When a free-standing (110) film of 6 cation layers cut from tetragonal (P42/nmc) ZrO2 (indexed on a 3.6 × 3.6 × 5.2 Å cell, with 2 HF taken up on each face per 26 Å² cell) is calculated with one-shot HSE06 on r2SCAN+rVV10 orbitals and geometries (remark: not checked against measurements), the E<sub>surf</sub> (mean of both faces, relative to the crystal and free HF at 0 K) is -0.92 J/m^2, the E − E<sub>ref</sub> (ref.: bulk monoclinic P21/c with isolated HF at 0 K) is -155.8 meV per cation, the energy of the parent bulk crystal relative to the bulk monoclinic (P21/c) phase is 96.6 meV per cation and the adsorption energy per HF relative to the bare film (negative if favorable) is -2.231 eV. When a free-standing HfO<sub>2</sub> slab (parent phase: tetragonal P42/nmc, orientation: (110), cation layers: 6) (reference cell for hkl: 3.6 × 3.6 × 5.2 Å, adsorbate loading per face: 1 H<sub>2</sub>O per 26 Å²) is calculated with HSE06 on r2SCAN+rVV10 geometries (remark: the same calculation in r2SCAN+rVV10 missed its lab check; it may have no barrier to the lower form; only metastable), the E<sub>surf</sub> (mean of both faces, relative to the crystal and free H2O at 0 K) is 0.76 J/m^2.